Computed values

Q: What does DFT-PBEsol give for the (010) surface of baddeleyite-type NbNO (space group P21/c) (7.5 Å film)?
A: The ionization energy is 3.14 eV.

Task: estimate the DFT-PBE result for the (100) face of HfO₆SnSr₂ (space group I4/m) (film thickness 11.4 Å).
Answer: ionization energy 6.14 eV

Q: What does r²SCAN+D4 give for a 2D form of ordered GaSe₀.₅S₀.₅ (space group P3m1) (thickness of 2 layers)?
A: The ionization energy is 5.86 eV.

Task: estimate the DFT-PBEsol result for the (112̄0) face of CuPt-ordered GaP₀.₅As₀.₅ (film thickness 7.8 Å).
Answer: ionization energy 5.16 eV

Q: What does WC give for the (010) face of Al₂GaIn₂P₅ (space group Cm) (film thickness 4.0 Å)?
A: The ionization energy is 5.63 eV.

Task: estimate the DFT-PBEsol result for a 2D form of HfS₃SeSn.
Answer: ionization energy 6.44 eV

Task: estimate the PBE+D3(BJ) result for the (010) face of ordered HgSe₀.₂Te₀.₈ (space group Cm) (film thickness 4.6 Å).
Answer: ionization energy 4.79 eV

Task: estimate the DFT-PBE result for a slab model of the (112̄0) surface of ClHNa₂ (~7 Å thick ({110} of the parent cubic lattice), outermost Cl replaced by F).
Answer: ionization energy 4.01 eV